Simulation summary

## cubic indium(III) oxide, substitutional Cr impurity at the In site (CrIn), indium site having 6 oxygen neighbours, mean distance 2.18 Å, excess of spin-up over spin-down worth 2 μB at charge +1 and 3 μB at charge 0, charge +1 relaxed to a metastable form
HISS results
remark: the host also self-traps holes; such values missed their lab check
vertical emission energy for radiative capture of a hole by the defect in charge state 0: 0.07 eV
vertical photoionization energy for hole emission from charge state +1: 2.12 eV

## orthorhombic Si₂N₂O (disilicon dinitride oxide) in No. 36, substitutional C impurity at the N site (CN), charge -1, atom: O with 2 Si at 1.60 to 1.65 Å, 2.8 Å from the defect
r2SCAN results
ground-state q_Bader(O): -1.65 e
Bader charge difference Δq of O (defective minus pristine crystal): -0.01 e

## non-crystalline In-Ga oxide of metal composition In:Ga = 3:1, In atom (bonded to 5 O at 2.07 to 2.24 Å), sample 2, generated by quenching, no defect introduced
r²SCAN with semicore states results
remark: such values missed their lab check, which had only other elements; a learned potential made the glass
indium-115 quadrupolar coupling C_Q: 225 MHz

## amorphous In-Ga-Zn oxide (In:Ga:Zn = 5:1:6), O atom (bonded to 1 In, 2 Ga and 1 Zn; 3.96 Å from the defect) at interstitial H (charge -1; as a hydroxyl; nearest metals Zn at 2.3 Å, Zn at 2.4 Å, In at 2.7 Å, In at 2.7 Å and In at 3.1 Å)
HSE06 on r²SCAN geometries results
remark: such values missed their lab check; a learned potential made the glass; metals trap two of the electrons, and in HSE06 such forms are almost never as stable as charge +1; includes a lasting rearrangement of the glass
nuclear quadrupole coupling constant C_Q of ¹⁷O: -2.77 MHz

## rhombohedral BTO in No. 160, K interstitial (Kᵢ)
r2SCAN results
Bader charge of the K atom in charge state +1: 0.70 e

## amorphous In-Zn oxide (In:Zn = 1:2), O atom (bonded to 2 In and 2 Zn; 3.73 Å from the defect) at an O vacancy holding one H (charge -1; as H on metal; the missing O was bonded to 4 In; nearest metals In at 1.9 Å, In at 2.2 Å, In at 2.3 Å, In at 2.7 Å and Zn at 2.9 Å)
HSE06 on r²SCAN geometries results
remark: such values missed their lab check; a learned potential made the glass; it may ionize in a larger cell; metals trap two of the electrons, and in HSE06 such forms are almost never as stable as charge +1
nuclear quadrupole coupling constant C_Q of ¹⁷O: 2.13 MHz

## Cu₂O(100) with 5.6 bridging OH/nm² (model of native copper oxide), reaction O-H* + Ru(EtCp)(dmpd) → O-Ru(EtCp)* + Hdmpd (Ru(EtCp)(dmpd) = (2,4-dimethylpentadienyl)(ethylcyclopentadienyl)ruthenium), 1.43 nm² surface unit cell, gas-phase pressure of 10 Pa
transition-state theory on rev-vdW-DF2//r²SCAN+rVV10 results
remark: this method missed its lab check on sticking probabilities; the saddle may be that of another motion
log kb (base 10, backward reaction, s⁻¹) at 250 °C: 8.1
log10 of the probability of reaction per gas-surface collision at 250 °C: -9.7

## the aqueous conversion of [Co(C2H2N3)(H2O)5]⁺ (octahedral, quartet, ligand bound by 1 ring N) to [Co(C2H2N3)(H2O)4]⁺ (trigonal bipyramidal, quartet, ligand bound by 1 ring N), balanced by liquid water; ligand, in any protonation state: 1,2,4-triazole
ωB97M-V/SMD//B3LYP-D4 with no outer waters results
remark: not checked against measurements
standard free energy change ΔG° at 25 °C: 14.0 kJ mol⁻¹

## gaseous GeH2(py), name: dihydrido(pyridine)germanium
ωB97M-V without VV10//ωB97X-D3(BJ) results
μ_tot: 6.46 D

## dissociation of adsorbed Mo(CH₃C(O)CC(CH₃)O) into Mo* and CH₃C(O)CC(CH₃)O* on Mo(110)
optB88-vdW//rev-vdW-DF2 results
remark: this method puts whole depositions too far uphill
ΔEr (each adsorbed species calculated separately): -0.30 eV

## C11b WSi2(110) / about 10 Å of melt-quenched TiN / C11b WSi2(110) junction, lowest-energy structure of 3 small-cell samples, stack written from bottom to top, close-packed directions parallel
r2SCAN results
remark: this method missed its lab check; a learned potential made the glass
lowest unrelaxed work of separation among the cuts: 3.26 J/m^2
W_sep (relaxed) at the weakest rigid cut: 2.12 J/m^2
rigid work of separation (between the lower WSi2 and the TiN): 3.40 J/m²
rigid work of separation (between the TiN and the upper WSi2): 3.26 J/m²

## SiO₂ on (001) silicon under 1.5% in-plane biaxial compression, Si atom (bonded to 4 Si at 2.31 to 2.34 Å; 4.4 Å from the defect's centre; 7.7 Å into the Si from the interface) at interstitial H (charge -1; 9.0 Å into the Si from the interface) in a stack
HSE06 ΔSCF results
remark: atoms' shifts narrowly missed their lab check; one small model of the interface; the frozen core made Si's shifts 12% too large in test molecules
Si 2p core-level shift relative to the mean binding energy inside defect-free Si: -0.37 eV

## a-HfO₂ slab with 6.7 surface OH per nm², reaction [C2H5O]* + HfCl4 → Cl* + [C2H5O]HfCl3 at a full inhibitor layer of ethanol (bound by EtOH + OH* → C2H5O* + H2O; 5.9 per nm²), 1.19 nm² surface unit cell, gas-phase pressure of 10 Pa
transition-state theory on rev-vdW-DF2//r²SCAN+rVV10 results
remark: not checked against measurements; from a constrained structure, not a true saddle; in the adsorbed product the ligand only bridges to the surface; one patch of a glass that a learned potential made; the top may be a constrained point on the way into the layer; with estimated vibrations
log kb (base 10, backward reaction, s⁻¹) at 250 °C: 3.8

## Ge(GeH₃)₃-H oxidation at the Ge-H bond (Ge cluster model, oxidant: AcOOH, solvent: water), single-step oxidation in 1 M etchant, 3 extra water molecules treated explicitly
PBE0-D3(BJ)/SMD//B3LYP-D4 results
remark: this method missed its lab check; B3LYP-D4 and ωB97M-V disagree, so the saddle may be misplaced; ωB97M-V's barriers for Ge and SiGe are far above those from measured etch rates
maximum Gibbs energy rise from the reactants or any minimum to a later transition state at 25 °C: 89.2 kJ mol⁻¹
log10 k (Eyring, per bond, k in s⁻¹, 25 °C, 1 M etchant): -2.8

## gaseous Ru(allyl)I(CO)3, name: (allyl)tricarbonyliodoruthenium
PBE0-D3(BJ)//ωB97X-D3(BJ) results
remark: not checked against measurements
ionization energy without geometry relaxation: 8.20 eV
AIE: 7.96 eV
EA_ad (rearranged anion structure): 1.34 eV

## monolayer MoS₂ with an adsorbed Ir_4 cluster, lowest-energy structure found, unreacted with the surface
rev-vdW-DF2 results
remark: the same calculation in r2SCAN+rVV10 missed its lab check; rests on an intact structure that is metastable against reacting with the surface
binding energy of one atom to the rest of the adsorbed cluster, relative to an isolated adatom (positive if bound): 2.12 eV
E_2 + E_2 − EN (adsorbed clusters, N the total number of atoms): 2.55 eV

## gas-phase DI process e⁻ + MnO(OH) → 2e⁻ + MnO⁺ + OH
ωB97M-V//ωB97X-D3(BJ) results
remark: not checked against measurements; spin-contaminated
thermochemical onset at 0 K: 12.23 eV

## gas-phase reaction Al(CH3)3 + Si(NH2)(OSiH3)3 → Al(NHSi(OSiH3)3)(CH3)2 + CH4, second reactant: a molecular model of an amino group on oxide; surface modeled: silicon oxynitride
ωB97M-V//ωB97X-D3(BJ) results
Eckart-barrier tunneling enhancement factor at the highest saddle point at 100 °C: 2.6
Eckart-barrier tunneling enhancement factor at the highest saddle point at 200 °C: 1.8
Eckart-barrier tunneling enhancement factor at the highest saddle point at 300 °C: 1.5
Eckart-barrier tunneling enhancement factor at the highest saddle point at 400 °C: 1.4

## amorphous InGaZnO4 of low density (5.53 g/cm³), Zn atom (bonded to 4 O; to 5 O without the defect; 2.33 Å from the defect) at an O vacancy holding two H (charge +2; as one H on metal and a hydroxyl; the missing O was bonded to 2 In and 2 Zn; nearest metals In at 1.9 Å, In at 2.1 Å, Zn at 2.4 Å, Zn at 3.1 Å and Ga at 3.6 Å)
HSE06 on r²SCAN geometries results
remark: such values missed their lab check; a learned potential made the glass
zinc-67 quadrupolar coupling C_Q: -22.0 MHz

## (001)-oriented polar orthorhombic Hf₀.₅Zr₀.₅O₂ (space group Pca2_1) between short-circuited (110)-oriented platinum electrodes, 8 cation planes thick, ordered alloy, fcc Pt strained to fit the film, abrupt single-domain model, polarization counted from cubic fluorite, polarized from bottom to top, with one O moved from the film's outermost layer into the electrode at the bottom interface, one per 79 Å², neutral cell, planes counted from the interface that the polarization points away from
r²SCAN+rVV10 results
remark: not checked against measurements; the electrode is strained by up to 5.7%; an electrode reconstructed; the defect is spread over several sites
LDOS at EF (cation plane 1): 0.035 per eV per cation
LDOS at EF (cation plane 2): 0.0024 per eV per cation
LDOS at EF (cation plane 3): 0.00018 per eV per cation
LDOS at EF (cation plane 4): 1.3e-05 per eV per cation
LDOS at EF (cation plane 5): 2.2e-05 per eV per cation
LDOS at EF (cation plane 6): 0.00028 per eV per cation

## an isolated pair of neutral Li and Rh atoms, lowest electronic state found, spin-unrestricted
scalar-relativistic Hartree-Fock results
remark: unlike r2SCAN's
difference between the numbers of majority- and minority-spin electrons at 1.3 Å: 2
difference between the numbers of majority- and minority-spin electrons at 1.4 Å: 2

## 4H-silicon carbide in No. 186, substitutional Mg impurity at the Si site complexed with interstitial C (Mg_{Si}–Cᵢ), 4H polytype, charge 0, on the Si site with 4 C at 1.88 to 1.89 Å and the C site with 4 Si at 1.88 to 1.90 Å, atom: C with 1 C at 1.24 Å, 2 Si at 1.88 to 1.91 Å and 1 Mg at 2.26 Å, part of the defect
HSE06 ΔSCF on r²SCAN geometries results
remark: such values missed their lab check; less sure, as charge may have moved towards the hole
C 1s XPS chemical shift vs. the mean of all carbon sites in the defect-free crystal: 1.41 eV

## rock-salt magnesia, substitutional B impurity at the O site (BO)
DD-RSH-CAM results
minimum B–O interatomic distance in charge state +5: 1.35 Å
B dopant offset from the lattice site at q = +5: 2.09 Å
minimum B–O interatomic distance in charge state +4: 1.39 Å
B dopant offset from the lattice site at q = +4: 2.01 Å
minimum B–O interatomic distance in charge state +3: 1.48 Å
B dopant offset from the lattice site at q = +3: 1.85 Å

## near-interfacial V_O defect with one N atom added, a-SiO₂ on a-InGaZnO₄, model #2, within non-crystalline SiO₂, 1.7 Å from interface no. 1
HISS results
remark: one site in one model; includes a wider rearrangement of the stack; not checked against measurements
passivation reaction energy referenced to N₂ molecules, with the Fermi level at mid-gap of amorphous InGaZnO₄ (negative = exothermic): 1.18 eV
ΔE of the reaction defect + NH₃ → passivated defect + 3/2 H₂ at EF = midgap of amorphous InGaZnO₄ (ΔE < 0 exothermic): 2.41 eV